Simulation summary

Calculations on the band of the antisymmetric C-H stretch of CH2 bonded to C and N (one mode per cell) at the reacting site after the step Si-H* + Hf(NEtMe)4 → Si-Hf(NEtMe)3* + HNEtMe on Si(100)-(2×1), with one H on each dimer atom (1.2 nm² cell) with r²SCAN+rVV10 (remark: the product may have lower forms) yield a harmonic wavenumber of 2935 cm-1, an anharmonic wavenumber (Morse estimate) of 2796 cm-1 and a harmonic wavenumber with D in place of H of 2171 cm-1. Calculations on a gain peak (mostly the antisymmetric N-H stretch of weakly hydrogen-bonded NH2 bonded to Si) in the infrared difference spectrum (after less before, reacting groups only, field normal to the surface, 20 cm-1 line width) of the step N-H* + SiMe3(NMe2) → N-SiMe2(NMe2)* + CH4 on β-Si₃N₄(0001) functionalized with NH₂ at 6.0/nm² and NH at 6.0/nm² (1.5 nm² cell) with r²SCAN+rVV10 (remark: such values missed their lab check in r2SCAN+rVV10; the product may have lower forms) yield a harmonic wavenumber of 3618 cm-1. With r²SCAN+rVV10, we obtain for the band of the O-H stretch of hydrogen-bonded OH bonded to Si (the lower in wavenumber of 2 such; one mode per cell) at the reacting site after the step O-SiH2I* + H2O → O-SiH2(OH)* + HI (earlier: SiH2I2 binds at O-H and loses I as HI) on α-cristobalite SiO₂(101) surface with 4.9 single silanol groups per nm² (1.6 nm² cell) (remark: such values missed their lab check in r2SCAN+rVV10; the product may have lower forms) a harmonic wavenumber of 3440 cm-1 and a harmonic wavenumber with D in place of H of 2507 cm-1. With PBEsol, we obtain for the band of the bend of OH bonded to two Hf (the higher in wavenumber of 2 such; 2 modes per cell) at the reacting site before the step O-H* + HfBr4 → O-HfBr3* + HBr on hydroxylated monoclinic HfO2(-111), with 2.3 terminal OH and 2.3 bridging OH per nm² (1.3 nm² cell) (remark: such values missed their lab check in r2SCAN+rVV10) a harmonic wavenumber (intensity-weighted mean) of 1139 cm-1.